Computed values

- cobalt rhodium phosphide (CoRhP) in F-43m, cubic: r2SCAN meta-GGA second-order elastic constant C11 471 GPa, second-order elastic constant C12 127 GPa, second-order elastic constant C44 62.3 GPa
- intermetallic ScZrZn4 in Immm, orthorhombic: r2SCAN meta-GGA second-order elastic constant C44 71.8 GPa, second-order elastic constant C55 78.1 GPa, second-order elastic constant C66 64.2 GPa
- NiScAlO4 in Imma: r2SCAN+U second-order elastic constant C11 330 GPa, second-order elastic constant C12 123 GPa, second-order elastic constant C13 147 GPa, second-order elastic constant C22 356 GPa, second-order elastic constant C23 141 GPa, second-order elastic constant C33 302 GPa
- yttrium scandium antimonide (Y5ScSb6) in C2/m, monoclinic: r2SCAN+rVV10 second-order elastic constant C44 55.9 GPa, second-order elastic constant C55 55.8 GPa, second-order elastic constant C66 41.5 GPa, second-order elastic constant C15 -20.0 GPa, second-order elastic constant C25 19.9 GPa, second-order elastic constant C35 -0.1 GPa
- intermetallic Pd2PtAl2 in Cmc21, orthorhombic: r2SCAN meta-GGA (remark: elastically unstable) second-order elastic constant C11 259 GPa, second-order elastic constant C12 126 GPa, second-order elastic constant C13 146 GPa, second-order elastic constant C22 249 GPa, second-order elastic constant C23 98.1 GPa, second-order elastic constant C33 246 GPa
- SmMg2H7 in P41212: r2SCAN meta-GGA second-order elastic constant C11 125 GPa, second-order elastic constant C12 52.3 GPa, second-order elastic constant C13 37.4 GPa, second-order elastic constant C33 128 GPa, second-order elastic constant C44 47.2 GPa, second-order elastic constant C66 66.7 GPa
- calcium bismuth antimonide (Ca2BiSb2) in Immm, orthorhombic: r2SCAN+rVV10 second-order elastic constant C11 78.4 GPa, second-order elastic constant C12 45.6 GPa, second-order elastic constant C13 25.8 GPa, second-order elastic constant C22 101 GPa, second-order elastic constant C23 9.0 GPa, second-order elastic constant C33 85.4 GPa
- palladium copper germanide (Pd4Cu5Ge) in P-1, triclinic: r2SCAN meta-GGA second-order elastic constant C24 -7.1 GPa, second-order elastic constant C25 7.7 GPa, second-order elastic constant C26 10.1 GPa, second-order elastic constant C34 -10.5 GPa, second-order elastic constant C35 -24.1 GPa, second-order elastic constant C36 5.4 GPa
- intermetallic TaRuRh2 in P4/mmm, tetragonal: r2SCAN meta-GGA second-order elastic constant C11 427 GPa, second-order elastic constant C12 242 GPa, second-order elastic constant C13 206 GPa, second-order elastic constant C33 457 GPa, second-order elastic constant C44 204 GPa, second-order elastic constant C66 222 GPa
- magnesium aluminum vanadium oxide (MgAl2VO6) in P1, triclinic: r2SCAN+U second-order elastic constant C45 -2.5 GPa, second-order elastic constant C46 -0.7 GPa, second-order elastic constant C56 -17.3 GPa
- AgTeO3 in P21/c, monoclinic: r2SCAN meta-GGA second-order elastic constant C46 -4.0 GPa
- intermetallic HfPd7 in Fm-3m, cubic: r2SCAN meta-GGA second-order elastic constant C11 227 GPa, second-order elastic constant C12 168 GPa, second-order elastic constant C44 97.4 GPa